Compound & Space group & Case & Functional & Remark & Surface energy per unit area [J/m2] \\
\hline
Ga$_3$Sr$_2$ (100) surface & Fdd2, orthorhombic & 13.0 Å thick layer & DFT (r2SCAN) & - & 0.71 \\
Ni$_8$Fe$_3$ (110) surface & C2/m, monoclinic & 9.5 Å thick layer & DFT-PBEsol & - & 2.99 \\
AlNiMoTa (110) surface & F$\bar{4}$3m, cubic & 4.3 Å thick layer & HISS & doubtful: it includes the strain energy of another functional's geometry & 2.34 \\
WRh & P4/mmm & (110) surface, 5.8 Å film & WC & doubtful: it includes the strain energy of another functional's geometry & 3.62 \\
Cd$_2$OSe (110) surface & Cmc2$_1$, orthorhombic & 10.8 Å thick layer & hybrid DFT (HSE06) & doubtful: it includes the strain energy of another functional's geometry & 0.42 \\
InSc$_2$Se (11$\bar{2}$0) surface & R$\bar{3}$m, rhombohedral & 3.6 Å thick layer & HISS & doubtful: it includes the strain energy of another functional's geometry & 1.07 \\
GaNiCoHf (110) surface & F$\bar{4}$3m, cubic & 4.2 Å thick layer & DFT-PBEsol & - & 1.82 \\
SrCaAuAl & Amm2 & (110) surface, 7.8 Å film & r2SCAN+D3(BJ)+SOC & doubtful: it includes the strain energy of another functional's geometry & 0.79 \\
AgH3NBr & P21/m & (010) surface, 14.8 Å film & rev-vdW-DF2 & doubtful: it includes the strain energy of another functional's geometry & 0.18 \\
CoTi$_4$Zr (101) surface & P4/mmm, tetragonal & 11.4 Å thick layer & DFT-PBEsol & - & 2.12 \\
Au2Ga2Sn & P63/mmc & (0001) surface, 19.1 Å film & PET-MAD-S 1.6 (machine-learned potential) & - & 0.76 \\
AgPt$_5$ (110) surface & P4/mmm, tetragonal & 5.9 Å thick layer & DFT-PBEsol & - & 2.11 \\
Nb2Co3Al & P63/mmc & (10-10) surface, 4.2 Å film & DFT (r2SCAN) & - & 2.95 \\
AlPd$_2$ (001) surface & Pnma, orthorhombic & 7.8 Å thick layer & DFT (r2SCAN) & - & 1.77 \\
B2 YAl (110) surface & - & 12.6 Å thick layer & DFT (r2SCAN) & doubtful: it includes the strain energy of another functional's geometry & 1.17 \\
Mo$_2$Ta$_6$Hf (001) surface & C2/m, monoclinic & 9.4 Å thick layer & PET-OMAD-S (machine-learned potential) & - & 2.77 \\
Ir$_5$TiSc$_4$ (110) surface & P4/mmm, tetragonal & 8.7 Å thick layer & SevenNet-l3i5 (machine-learned potential) & - & 1.38 \\
Ga$_3$FeSc$_4$ (110) surface & P4/mmm, tetragonal & 4.5 Å thick layer & DFT (r2SCAN) & - & 1.37 \\
AuAg2SiSe4 & I-42m & (100) surface, 11.5 Å film & DFT-PBEsol & - & 0.33 \\
In$_3$PAs$_2$ (100) surface & Imm2, orthorhombic & 4.3 Å thick layer & PET-MAD-S 1.6 (machine-learned potential) & - & 0.52 \\
AuCuRb$_2$Cl$_2$Br$_4$ (100) surface & I4/mmm, tetragonal & 11.1 Å thick layer & hybrid DFT (HSE06) & doubtful: it includes the strain energy of another functional's geometry & 0.09 \\
AlCu$_2$ (001) surface & I4$_1$/amd, tetragonal & 22.2 Å thick layer & WC & doubtful: it includes the strain energy of another functional's geometry & 1.60 \\
Ti6In2O & P-3m1 & (10-10) surface, 20.3 Å film & hybrid DFT (HSE06) & doubtful: it includes the strain energy of another functional's geometry & 1.79 \\
AgCoY$_4$ (110) surface & C2/c, monoclinic & 13.5 Å thick layer & HISS & doubtful: it includes the strain energy of another functional's geometry & 0.82 \\